DFT results

## Ga-Zn-O in the amorphous phase (Ga:Zn at. ratio 5:1), O atom (bonded to 3 Ga; 3.59 Å from the defect) at interstitial H (charge +1; as a hydroxyl; nearest metals Ga at 2.3 Å, Ga at 2.3 Å, Ga at 2.5 Å, Ga at 3.3 Å and Ga at 3.3 Å)
LAK on r2SCAN geometries results
remark: such values missed their lab check; a learned potential made the glass
¹⁷O C_Q: 5.00 MHz

## amorphous InGaZnO_x (In/Ga/Zn molar ratio 2/1/2), O atom (bonded to 3 In and 1 Ga; 3.96 Å from the defect) at interstitial H (charge -1; as a hydroxyl; nearest metals In at 2.7 Å, Zn at 2.7 Å, Zn at 2.7 Å, Ga at 2.9 Å and Zn at 3.0 Å)
DFT-r2SCAN results
remark: such values missed their lab check; a learned potential made the glass; metals trap two of the electrons, and in HSE06 such forms are almost never as stable as charge +1; includes a lasting rearrangement of the glass
¹⁷O C_Q: 3.15 MHz
asymmetry parameter η of the electric field gradient tensor: 0.62

## In-Ga-O in the amorphous phase (In:Ga at. ratio 2:1), O atom (bonded to 2 In and 1 Ga at 1.86 to 2.17 Å), defect-free, quenched sample 3
LAK on r2SCAN geometries results
remark: such values missed their lab check; a learned potential made the glass
¹⁷O C_Q: -4.20 MHz

## In-Zn-O in the amorphous phase (In:Zn at. ratio 5:1), O atom (bonded to 3 In and 1 Zn; 2.91 Å from the defect) at an O vacancy holding one H (charge -1; as H on metal; the missing O was bonded to 4 In; nearest metals In at 1.7 Å, In at 2.4 Å, In at 2.4 Å, In at 2.8 Å and Zn at 3.4 Å)
DFT-r2SCAN results
remark: such values missed their lab check; a learned potential made the glass; metals trap two of the electrons, and in HSE06 such forms are almost never as stable as charge +1
¹⁷O C_Q: -2.24 MHz
asymmetry parameter η of the electric field gradient tensor: 0.70